{"compound": "GaAlPAs", "space_group": "Pmm2", "system": "In substituting for Al, 1 in 8", "method": "PBEsol", "substitution energy [eV]": 0.7}
{"compound": "YScAlN3", "space_group": "P1", "system": "Zr substituting for Sc (site 2 of 2), 1 in 4", "method": "LDA", "remark": "doubtful: it includes the strain energy of another functional's geometry", "substitution energy [eV]": 0.1}
{"compound": "cubic In4Sb3As", "space_group": "P-43m, no. 215", "system": "indium-site lead, substituted fraction x = 1/16", "method": "PBEsol+D3", "remark": "doubtful: it includes the strain energy of another functional's geometry", "substitution energy [eV]": 0.7}
{"compound": "fluorite-type CoSi2", "space_group": "Fm-3m", "system": "Au substituting for Co, 1 in 8", "method": "LDA", "remark": "doubtful: it includes the strain energy of another functional's geometry", "substitution energy [eV]": 2.1}
{"compound": "tetragonal LiSb", "space_group": "P4/mmm, no. 123", "system": "lithium-site gold, substituted fraction x = 1/16", "method": "PET-OMAD-S (machine-learned potential)", "substitution energy [eV]": 1.3}
{"compound": "rhombohedral CoAlO3", "space_group": "R-3, no. 148", "system": "aluminum-site gallium, substituted fraction x = 1/8", "method": "PET-OMAD-S (machine-learned potential)", "substitution energy [eV]": 3.0}
{"compound": "rhombohedral CdSnSb2", "space_group": "R3m, no. 160", "system": "antimony-site sulfur (next to 1 Cd and 3 Sn), substituted fraction x = 1/14", "method": "r2SCAN", "remark": "doubtful: it includes the strain energy of another functional's geometry", "substitution energy [eV]": 0.2}
{"compound": "tetragonal HfGeO4", "space_group": "I4_1/a, no. 88", "system": "oxygen-site nitrogen, substituted fraction x = 1/16", "method": "r2SCAN", "remark": "doubtful: it includes the strain energy of another functional's geometry", "substitution energy [eV]": 4.8}
{"compound": "β-Si3N4", "space_group": "P6_3/m, no. 176", "system": "silicon-site germanium, substituted fraction x = 1/12", "method": "PBE", "remark": "doubtful: it includes the strain energy of another functional's geometry", "substitution energy [eV]": 2.6}
{"compound": "CuO", "space_group": "P42/mmc", "system": "In substituting for Cu, 1 in 16", "method": "PBE", "substitution energy [eV]": -0.8}
{"compound": "monoclinic GeSi5N8", "space_group": "Pm, no. 6", "system": "nitrogen-site carbon (site 6 of 8), substituted fraction x = 1/24", "method": "r2SCAN+rVV10", "substitution energy [eV]": 3.5}
{"compound": "rhombohedral SiGe", "space_group": "R3m, no. 160", "system": "silicon-site boron (next to 4 Si), substituted fraction x = 1/16", "method": "PBE", "substitution energy [eV]": 0.9}
{"compound": "ZrTiS3Se", "space_group": "P3m1", "system": "Cl substituting for Se, 1 in 4", "method": "PET-OMat-S+D3(BJ) (machine-learned potential)", "substitution energy [eV]": -1.1}
{"compound": "15R-ZnS", "space_group": "R3m, no. 160", "system": "sulfur-site phosphorus (site 4 of 5), substituted fraction x = 1/20", "method": "r2SCAN", "substitution energy [eV]": 2.6}
{"compound": "MgSc2Se4", "space_group": "I41/amd", "system": "Bi substituting for Mg, 1 in 4", "method": "PBEsol", "substitution energy [eV]": 3.1}
{"compound": "trigonal In2Ga2Se3Te", "space_group": "P3m1, no. 156", "system": "selenium-site iodine (site 3 of 3), substituted fraction x = 1/12", "method": "PBE+D3", "remark": "doubtful: it includes the strain energy of another functional's geometry", "substitution energy [eV]": 0.8}